Simulation summary

| Formula | Space group | System | Functional | Theoretical smallest direct gap [eV] | measured |
|---|---|---|---|---|---|
| K2NaO4Sb | I-4 | - | HISS+SOC | 5.394 | - |
| Ag2CaF8Ge(010) | Cmmm | 3.8 Å slab | LDA | 2.270 | - |
| RbTlI2 | R3m | (11-20) surface, 14.7 Å film | HISS | 3.907 | - |
| HfO2 | Pbcn | - | GGA-PBEsol | 4.703 | HfO2 (phase not stated): smallest direct gap = 5.9 eV |